formula; symmetry; case; theory; remark; result
Mg2Cd3Zn3S8; Pm; neutral F interstitial, 32-atom cell, from the pure elements; HSE; doubtful: it includes the strain energy of another functional's geometry; energy of formation -1.59 eV
orthorhombic MgGeN2; Pna21; Si substituting for Ge, 1 in 8; r²SCAN; -; substitution energy E_sub -2.45 eV
In₂NiPt₃La₂; #156; -; HSE; doubtful: it includes the strain energy of another functional's geometry; formation energy from the elements -0.91 eV atom⁻¹
CoPt2Cu2; R-3m; -; GGA-PBEsol; -; formation energy from the elements -0.05 eV atom⁻¹
NiCoSi(110) slab; #62; t_film = 7.3 Å; r²SCAN; -; surface energy σ 2.19 J/m2
Al₄GaAg₃La₂; #115; V_La[0] defect, 30-atom host supercell; GGA-PBEsol; -; average DOS within approximately ±0.4 eV of the Fermi level 0.494 states/eV per atom
sodalite-type tetracalcium trialuminate; -; Ni_Al defect, 1/12 substitution; r²SCAN; -; "total spin magnetic moment of the cell 3 Bohr magnetons; maximum local spin moment 1.973 Bohr magnetons"
Ni₈Pt₂Fe(100) slab; #12; t_film = 6.2 Å; GGA-PBEsol; -; "average DOS within approximately ±0.2 eV of the Fermi level 1.101 states/eV per atom; spin polarization near the Fermi level -65.81 %; maximum local spin moment 2.809 Bohr magnetons"
Ni₂Pt₈RuIrSi₈; #6; -; r2SCAN+rVV10; doubtful: it includes the strain energy of another functional's geometry; RuPt₄NiSi₄–IrPt₄NiSi₄ mixing energy (Amm2 endmembers as reference) -1.145 meV atom⁻¹
Pd₂Cs₄Te₃Se; #6; -; r²SCAN; -; formation energy from the elements -0.99 eV atom⁻¹
alpha-germanium telluride; #160; Ti_Ge defect, 1/16 substitution; WC; -; "total spin magnetic moment of the cell 2 Bohr magnetons; maximum local spin moment 1.205 Bohr magnetons"
hexagonal SnMn₃; -; Zn_Sn defect, 1/6 substitution; PET-OMat-S (machine-learned potential); -; substitution energy E_sub 0.57 eV
AuYSi(101̄0) slab; #189; t_film = 12.0 Å; HSE; -; average DOS within approximately ±0.2 eV of the Fermi level 0.185 states/eV per atom
Zn₄AgAu₅(110) slab; #123; t_film = 8.6 Å; HSE; -; theoretical band gap 0.00 eV
PdRhAs; -; slab model of the (101̄0) surface, thickness ≈ 11 Å, indices referred to the ordered cell, Ni substituted for the outermost Pd; SOGGA; -; WF 4.71 eV
Zn₄IrY; #216; Ir_Zn[0] defect, 24-atom host supercell; r²SCAN; -; "average outward relaxation of the first-neighbor shell around the defect 0.009 Å; largest displacement of a host atom 0.151 Å"